First-principles data

GaSb at a strain of +0.1% by golden rule with model ε(q) on k·p from HSE with spin-orbit coupling, exact exchange interpolated by composition → log₁₀ of the direct e-e-h Auger–Meitner coefficient Cn -30.76 cm⁶/s
In4As3P at a strain of +0.5% by golden rule with model ε(q) on k·p from HSE with spin-orbit coupling, exact exchange interpolated by composition → log₁₀ of the direct e-e-h Auger–Meitner coefficient Cn -28.10 cm⁶/s, log10 of the direct hhe Auger coefficient -27.61 cm⁶/s
Ga3InAs4 at a strain of +1% by VASP (mBJ) → log₁₀ of the direct e-e-h Auger–Meitner coefficient Cn -30.23 cm⁶/s, log10 of the direct hhe Auger coefficient -28.64 cm⁶/s, valley offset ΔE from Γ to the lower of X and L 0.471 eV
Ga2AsSb at a strain of +2% by golden rule with model ε(q) on k·p from HSE with spin-orbit coupling, exact exchange interpolated by composition → log₁₀ of the direct e-e-h Auger–Meitner coefficient Cn -28.51 cm⁶/s, log10 of the direct hhe Auger coefficient -28.50 cm⁶/s